Calculated properties

formula & space group & case & functional & remark & result \\
\hline
cubic GaAs & - & complex formed by an As vacancy defect and a N dopant on an As site (VAs–NAs), N↑ − N↓ equivalent to 0 μB at q = +1 and 1 μB at q = 0 & HISS & one charge is never the lowest (negative U); such values missed their lab check & structural relaxation energy of the q = +1 state from the atomic positions of the q = 0 state 0.56 eV; Huang–Rhys factor on the q = +1 potential energy surface, starting from the q = 0 structure 35; ħΩ (charge +1, +1/0 configuration coordinate) 16 meV; structural relaxation energy of the q = 0 state from the atomic positions of the q = +1 state 0.57 eV; Huang–Rhys factor on the q = 0 potential energy surface, starting from the q = +1 structure 35; ħΩ (charge 0, +1/0 configuration coordinate) 16 meV \\
4H-SiC & - & complex formed by a Si vacancy defect and a Ga dopant on a Si site (VSi–GaSi), on a hexagonal Si lattice site and a quasi-cubic Si lattice site, respectively, total spin moment 3 μB in the -2 charge state and 2 μB in the -3 charge state & r2SCAN meta-GGA & the spin is unsure; the pair isn't bound at some charges; such values missed their lab check & structural relaxation energy of the q = -2 state from the atomic positions of the q = -3 state 0.29 eV; Huang–Rhys factor on the q = -2 potential energy surface, starting from the q = -3 structure 4.0; ħΩ (charge -2, -2/-3 configuration coordinate) 63 meV; structural relaxation energy of the q = -3 state from the atomic positions of the q = -2 state 0.28 eV; Huang–Rhys factor on the q = -3 potential energy surface, starting from the q = -2 structure 3.7; ħΩ (charge -3, -2/-3 configuration coordinate) 66 meV \\
α-quartz SiO2 & P3221 & Hf on Si's site next to interstitial Na, net spin 1 μB at charge 0 and 0 μB at charge -1 & HSE06 hybrid DFT & one charge is never the lowest (negative U); a lower electronic state was found; such values missed their lab check & structural relaxation energy of the q = 0 state from the atomic positions of the q = -1 state 2.98 eV; structural relaxation energy of the q = -1 state from the atomic positions of the q = 0 state 2.85 eV \\
wurtzite AlN & - & complex formed by the H interstitial and a Sc dopant on an Al site (H(i)–Sc(Al)), N↑ − N↓ equivalent to 1 μB at q = 0 and 0 μB at q = -1 & r2SCAN meta-GGA & one charge is never the lowest (negative U); such values missed their lab check & structural relaxation energy of the q = 0 state from the atomic positions of the q = -1 state 0.89 eV; Huang–Rhys factor on the q = 0 potential energy surface, starting from the q = -1 structure 14; ħΩ (charge 0, 0/-1 configuration coordinate) 56 meV; structural relaxation energy of the q = -1 state from the atomic positions of the q = 0 state 1.17 eV; Huang–Rhys factor on the q = -1 potential energy surface, starting from the q = 0 structure 16; ħΩ (charge -1, 0/-1 configuration coordinate) 67 meV \\
monoclinic HfO2 & P2_1/c, no. 14 & complex formed by an O vacancy defect and a C dopant on an O site (VO–CO), at O sites with 4 Hf neighbors (average 2.20 Å) and 3 Hf neighbors (average 2.08 Å), spin moment 1 μB in the +1 charge state and 0 μB in the 0 charge state & HISS & one charge is never the lowest (negative U); such values missed their lab check & structural relaxation energy of the q = +1 state from the atomic positions of the q = 0 state 1.08 eV; Huang–Rhys factor on the q = +1 potential energy surface, starting from the q = 0 structure 34; ħΩ (charge +1, +1/0 configuration coordinate) 26 meV; structural relaxation energy of the q = 0 state from the atomic positions of the q = +1 state 1.13 eV; Huang–Rhys factor on the q = 0 potential energy surface, starting from the q = +1 structure 33; ħΩ (charge 0, +1/0 configuration coordinate) 28 meV \\